r²SCAN on HSE06 geometries predicts that a defect pair of lutetium at the hafnium position and titanium at the hafnium position in baddeleyite-type HfO<sub>2</sub> (charge 0, spin 1/2, about C1 symmetry, nucleus: Ti with 7 O at 1.82 to 2.24 Å, part of the defect, 2.08 Å from the atom with the most spin) has a net spin on the atom (in its Voronoi cell) of -0.033 electrons.